First-principles data

r²SCAN run on GeBrCl in P3m1, #156 finished: calculated least direct gap = 2.88 eV
HSE06 run on FeGa2N3 in Pmn21, #31 finished: calculated least direct gap = 2.84 eV
r2SCAN+U run on RbCrVO3F3 in P3, #143 finished: calculated least direct gap = 2.32 eV
HSE06 run on Be3CoS4 in Pmn21, #31 finished: calculated least direct gap = 3.44 eV